Calculations on chromium in an interstitial position in α-bismuth(III) telluride with DD-RSH-CAM yield a distance from the Cr atom to its nearest neighbour, Te (charge +2) of 2.86 Å and a distance from the Cr atom to its nearest neighbour, Te (charge +1) of 2.90 Å. With hybrid DFT (HSE06), we obtain for Cr on Sb's site in rhombohedral Sb2Te3 [R-3m] a distance from the Cr atom to its nearest neighbour, Te (charge 0) of 2.79 Å, a displacement of the Cr atom from the lattice site (charge 0) of 0.30 Å, a distance from the Cr atom to its nearest neighbour, Te (charge -1) of 2.81 Å and a displacement of the Cr atom from the lattice site (charge -1) of 0.19 Å.